DFT (LDA) predicts that tetragonal (P42/nmc) HfO2 with La on 6.25% of the cation sites, compensating vacancies on 1.56% of the O sites and uncompensated vacancies on 1.56% of the O sites (stress-free, one quasi-random Hf30La2O62 cell) (remark: not checked against measurements; the tetragonal cell is distorted, and is tetragonal only on average) has a one third of the trace of the optical dielectric tensor of 5.35.
RPBE on rescaled rev-vdW-DF2 geometries gives the NbSi$_2$(10$\bar{1}$2) slab with one Pt atom substituted at the Nb site 1.2 Å below its Si-terminated surface (remark: the same calculation in rev-vdW-DF2 missed its lab check on pure metals) an energy to replace one niobium atom with platinum using the elemental solids as reservoirs of 0.14 eV and an energy change on moving the impurity to this site from an equivalent site 4.1 Å below the surface of -1.30 eV.
harmonic transition-state theory on rev-vdW-DF2 predicts that the reaction SiN(CH3)2* → N(CH3)2* + Si* on Ru/Si-terminated CsCl-type RuSi(110) (remark: this method missed its lab check on barriers) has a log₁₀ of the forward rate constant k$_f$ (s⁻¹) at 200 °C of -0.7, a log₁₀ of the forward rate constant k$_f$ (s⁻¹) at 300 °C of 1.5, a log₁₀ of the forward rate constant k$_f$ (s⁻¹) at 400 °C of 3.1 and a log10 of the site-normalized backward rate constant in s⁻¹ at unit coverages, 300 °C of 11.5.
transition-state theory on r²SCAN+rVV10 gives a single Nb adatom on uncoated TiN(100) (remark: this method missed its lab check on barriers; the program warned about an electronic state) a k$_{hop}$ per path along the easiest direction (T = 25 °C) of 270000 s⁻¹, a k$_{hop}$ per path along the easiest direction (T = 100 °C) of 6.6e+06 s⁻¹, a k$_{hop}$ per path along the easiest direction (T = 250 °C) of 2.5e+08 s⁻¹ and a k$_{hop}$ per path along the easiest direction (T = 400 °C) of 1.9e+09 s⁻¹.
r²SCAN+rVV10 gives W(CO)$_6$(ads) on clean Co(0001) (undissociated, 1.19 molecules/nm²) (remark: this method missed its lab check; at best metastable, as a reacted form is lower in r2SCAN+rVV10) an adsorbate binding energy E$_b$ (more negative = stronger binding) of -2.64 eV.
DFT-r2SCAN predicts that the recoil ejection of Si(OH) from the surface of α-cristobalite SiO2(101) with 4.9 single silanols per nm² (Si(OH) launched as a whole along the outward normal, its Si having 3 bonds to surface O and lying 1.59 Å below the outermost atom, 1.63 nm² surface cell, T = 0 K) has a mean length of its Si-O bonds to the surface (before the kick) of 1.62 Å, a Si-O bond length within the group (before the kick) of 1.63 Å, a O-H bond length within the group (before the kick) of 0.97 Å, a pre-recoil total Bader charge of the fragment of 2.44 e, an initial Bader charge of the Si recoil atom of 3.23 e and a mean Bader charge ⟨q_O⟩ of its bonding partners before the recoil of -1.62 e.
LAK on r²SCAN geometries predicts that a Zn atom (bonded to 4 O at 1.92 to 2.17 Å) in amorphous oxide with a metal composition of In:Ga:Zn = 5:1:3 (undefected host, quenched structure no. 4) (remark: such values missed their lab check; a learned potential made the glass) has a C_Q (e²qQ/h) of ⁶⁷Zn of 21.8 MHz.
r²SCAN on HSE06 geometries gives Al on Si's site in Si2N2O (space group Cmc21) (charge 0, spin 1/2, about C1 symmetry, nucleus: Si with 1 O at 1.61 Å and 3 N at 1.71 to 1.76 Å, 1.76 Å from the atom with the most spin, mean of 2 alike) (remark: the isotropic part lacks core polarization) a ²⁹Si isotropic hyperfine coupling constant of 24.3 MHz and a ²⁹Si anisotropic HFCC A$_{aniso}$ (A∥ = A$_{iso}$ + 2A_aniso) of 0.15 MHz.